Computed values

We ran DFT-r2SCAN on an In atom (bonded to 5 O; 4.00 Å from the defect) at an O vacancy holding two H (charge 0; as two H on metals; the missing O was bonded to 2 In and 2 Zn; nearest metals Zn at 2.1 Å, In at 2.2 Å, Zn at 2.6 Å, In at 3.2 Å and Ga at 3.4 Å) in a-InGaZnO₄ (low density, 5.24 g/cc) (remark: not checked against measurements; a learned potential made the glass; includes a lasting rearrangement of the glass; with the core hole its sign may differ) and found that its ΔE_B(In 1s, initial state) with respect to the pristine-film In average is -0.59 eV and its defect-induced initial-state shift in the In 1s binding energy of the same atom is -0.07 eV.

When the band of the antisymmetric N-H stretch of NH2 bonded to Si (the lower in wavenumber of 2 such; one mode per cell) at the reacting site after the step N-H* + MoO2Cl2 → N-MoO2Cl* + HCl on Si(100)-2×1 saturated with one NH₂ and one H per dimer (NH₂ groups aligned on one side of the row) (cell covering 1.2 square nanometres) is calculated with r²SCAN+rVV10 (remark: the product may have lower forms), the ν̃_harm is 3544 cm^-1, the band position with Morse anharmonic correction is 3385 cm^-1 and the ω_harm (D in place of H) is 2610 cm^-1.

When a Zn-for-Ti substitution in hexagonal Ti₅Si₃ (pentatitanium trisilicide) [P6₃/mcm, no. 193] (most stable of the symmetry-inequivalent sites) is calculated with DFT-r2SCAN (remark: not checked against measurements), the E_sol(Zn), μ_Zn = E_bulk(Zn), μ_Ti = E_bulk(Ti) is 1.83 eV.

When monoclinic (P21/c) HfO2 with Al on 6.25% of the cation sites, compensating vacancies on 1.56% of the O sites and uncompensated vacancies on 1.56% of the O sites (stress-free, one quasi-random Hf30Al2O62 cell) is calculated with r²SCAN+rVV10, the effective coordination number of aluminum is 5.2, the average length of bonds to Al is 1.925 angstrom, the effective coordination number of hafnium is 6.5, the average length of bonds to Hf is 2.116 angstrom, the effective coordination number of oxygen is 3.3 and the average length of bonds to O is 2.105 angstrom.

When a surface Ru atom (bonded to 9 Ru, and to Cl of the adsorbate; level with the adsorbate-free surface's top heavy atom; one of 3 alike) beside intact adsorbed SiCl4 on clean (0001) surface of ruthenium (adsorbed at a surface density of 0.99 × 10¹⁴ per cm²) is calculated with PBEsol ΔSCF on r²SCAN+rVV10 geometries (remark: its lab check passed, but had no case like this; at best metastable, as a reacted form is lower), the binding energy E_b of the ruthenium 3d5/2 level with respect to the Fermi energy after calibration to one experimental line is 279.71 eV and the E_B(Ru 3d5/2) − E_B(substrate Ru 3d5/2) is -0.28 eV.

We ran PBEsol ΔSCF on r²SCAN+rVV10 geometries on a Ta atom (in C8H24N4Ta; bonded to 4 N, and to Rh of the surface) of reacted Ta(NMe2)5 (split into C8H24N4Ta (on Rh) and C2H6N (on Rh)) on clean (111) surface of rhodium (adsorbed at a surface density of 1.01 × 10¹⁴ per cm²) (remark: not checked against measurements; other products may be lower; less sure for a transition metal in a compound) and found that its core-level Ta 4f7/2 binding-energy shift (relative to Ta bonded to 5 N in gaseous Ta(NMe2)5, after adding the adsorbate-free surface's work function) is 0.14 eV.

When the aqueous cleavage of the Si-O bond of Si(OSiH3)2(CH3)-OSiH3 (a cluster model of a low-k organosilicate) by NH3 (3 further explicit waters, etchant at 1 mol/L, associative path) is calculated with ωB97M-V/SMD//B3LYP-D4 (remark: this method missed its lab check), the overall free-energy barrier ΔG‡ (25 °C, largest climb from the reactants or any earlier minimum) is 135.2 kJ mol⁻¹, the log₁₀(k_TST/s⁻¹) per bond (25 °C, [etchant] = 1 M) is -10.9 and the log_10 of the second-order transition-state theory rate constant per bond in M⁻¹ s⁻¹ (25 °C, dilute limit) is -10.9.

We ran transition-state theory on rev-vdW-DF2//r²SCAN+rVV10 on the reaction HfCp(NMe2)3 → Hf(C5H5)(NMe2)2* + NMe2* (HfCp(NMe2)3 = (cyclopentadienyl)tris(dimethylamido)hafnium) at a full inhibitor layer of iodoethane (bound by EtI → C2H4* + I* + ½ H2; 2.7 per nm²) on bare W(110) (1.48 nm² cell, gas at 10 Pa) (remark: not checked against measurements; the inhibitors move aside, over an unknown barrier; with estimated vibrations) and found that its log10 of net reaction events per site per second at 150 °C, disregarding competing reactions is -25.7, its log10 of net reaction events per site per second at 250 °C, disregarding competing reactions is -22.1 and its log10 of net reaction events per site per second at 350 °C, disregarding competing reactions is -19.7.